First-principles data

We ran r2SCAN meta-GGA on a Ga atom (bonded to 5 O; 3.98 Å from the defect) at interstitial H (charge -1; as H on metal; nearest metals Ga at 1.5 Å, Ga at 2.6 Å, Ga at 2.6 Å, Ga at 2.7 Å and Ga at 3.4 Å) in amorphous-phase Ga2O3 (remark: not checked against measurements; a learned potential made the glass; usually not the lowest form at this charge; without the cell's charged background, about 0.2 eV higher per unit of positive charge; with the core hole its sign may differ) and found that its initial-state Ga 1s core-level binding energy shift relative to the Ga average in the defect-free film is -0.20 eV and its Ga 1s binding energy shift in the initial-state approximation, relative to the same atom without the defect is -0.10 eV.

We ran r2SCAN meta-GGA on a Ga atom (bonded to 4 O; 3.54 Å from the defect) at an O vacancy holding one H (charge +1; as H on metal; the missing O was bonded to 1 In and 3 Ga; nearest metals Ga at 1.9 Å, Ga at 2.1 Å, Ga at 2.5 Å, In at 2.5 Å and Ga at 3.2 Å) in a-In–Ga–Zn–O with cation ratio In:Ga:Zn = 1:4:1 (remark: not checked against measurements; a learned potential made the glass; without the cell's charged background, about 0.2 eV higher per unit of positive charge; with the core hole its sign may differ) and found that its initial-state Ga 1s core-level binding energy shift relative to the Ga average in the defect-free film is 0.13 eV and its Ga 1s binding energy shift in the initial-state approximation, relative to the same atom without the defect is 0.07 eV.